Computed values

θ-alumina, substitutional magnesium on the aluminum site (Mg<sub>Al</sub>), charge +1, spin 1, on the Al site with 6 O at a mean 1.93 Å, about Cs symmetry, nucleus: O with 2 Al at 1.73 Å and 1 Mg at 1.94 Å, 2.82 Å from the atom with the most spin by r2SCAN on HSE06 geometries (remark: in a test radical the isotropic part was over 25% off the all-electron value) -> ¹⁷O isotropic hyperfine coupling constant -5.94 MHz, ¹⁷O dipolar hyperfine coupling T (A∥ = a<sub>iso</sub> + 2T) -5.37 MHz
polar orthorhombic hafnium oxide [Pca2<sub>1</sub>], complex formed by substitutional fluorine on the oxygen site and substitutional scandium on the hafnium site (F<sub>O</sub>–Sc<sub>Hf</sub>), charge +1, spin 1/2, on the O site with 3 Hf at a mean 2.10 Å, about C1 symmetry, nucleus: O with 4 Hf at 2.14 to 2.24 Å, 2.69 Å from the atom with the most spin by DD-PBE0 on HSE06 geometries (remark: a lower, rearranged state exists; the electron may be partly the host's own) -> ¹⁷O isotropic hyperfine coupling constant -2.92 MHz, ¹⁷O dipolar hyperfine coupling T (A∥ = a<sub>iso</sub> + 2T) -4.63 MHz, nuclear quadrupole coupling constant of ¹⁷O -1.78 MHz, spin density integrated over the atom's Voronoi cell 0.024 electrons